At the rev-vdW-DF2//r2SCAN+rVV10 level, the reaction MoCl5 → MoCl5* (in which the surface's Si-Si bond parts) on silicon (100) surface, 2×1 dimer reconstruction, with one hydrogen atom on each dimer atom (1.18 nm² cell) (remark: r2SCAN+rVV10 missed its lab check on barriers; a spin crossing wasn't calculated; a structure isn't fully relaxed; other bonds change too) shows an activation barrier from the adsorbed state of 1.01 eV and a transition-state energy relative to the separated reactants of 0.30 eV.

According to r2SCAN+rVV10, the etch step (*O)2Si(OH)2 + H2O(g) + H2O(g) → (*O)Si(OH)3 + *OH + H2O(g) (H2O breaking the Si-O back bond, with a second H2O as the proton's relay) on (0001)-oriented α-quartz (SiO2) with 9.7 × 10¹⁴ geminal surface hydroxyls per cm² (1.44 nm² cell) (remark: this method missed its lab check on barriers) has an activation energy from the adsorbed state of 1.96 eV, a transition-state energy relative to the separated reactants of 0.80 eV and an activation energy of the reverse reaction starting from the adsorbed products of 0.66 eV.

At the rev-vdW-DF2//r2SCAN+rVV10 level, the etch step (*N)2(*NH)Si(OH) + HF(g) + H2O(g) → (*N)2SiF(OH)···*NH2 + H2O(g) (HF adding across the Si-N back bond (to *NH), with H2O as the proton's relay) on β-Si3N4(0001) with 6.0 NH2 and 6.0 NH per nm² (1.50 nm² cell) (remark: r2SCAN+rVV10 missed its lab check on barriers) shows an activation energy from the adsorbed state of 1.24 eV, a transition-state energy relative to the separated reactants of 0.01 eV and an energy barrier for the reverse reaction, starting from an intermediate of 0.71 eV.